Fm-3m Al(100) on Pm-3m SrMnO3(100) / r2SCAN+rVV10 (remark: this method failed a lab check: work of separation) / work of separation 4.15 J/m²
K$_3$P(10-10)/trigonal Pr$_2$O$_3$(0001) interface / r2SCAN+rVV10 / work of separation 0.458 J/m² / shortest distance across 2.64 Å / interface dipole -1.40 eV